DFT results

According to rev-vdW-DF2, CH3C(O)2CHC(CH2)O* + O* → CH3C(O)2CHC(CH)O* + OH* on Ru(10-11) (remark: close to its periodic image, so may depend on the cell's size) has a dTS(C-H), breaking bond of 1.45 Å, a H–O distance in the transition state, forming bond of 1.27 Å, an imaginary frequency of the transition state (magnitude, rigid slab) of 1587 cm-1, a net charge on the adsorbate at the saddle point (Bader partitioning) of -2.35 e and a ZPE correction to Ea,fwd of -0.16 eV.